Calculated properties

According to r2SCAN, monoclinic Cs₃K₂GeO₃(NH)(NH₂) [Pc] has a total magnetic moment per atom of 0.0 μB per atom.